Calculated properties

Sn$_6$Au$_2$Mn in Immm, (001)-oriented surface, 21.4 Å film; optB88-vdW; average DOS within approximately ±0.2 eV of the Fermi level 0.496 states/eV per atom; spin polarization near the Fermi level -23.23 %; maximum local spin moment 2.894 Bohr magnetons
PtSn$_2$S$_4$Se$_2$ in Cm, atomically thin sheet, 2 layers; r2SCAN-L; harmonic mean of the directional hole effective masses 0.443 m0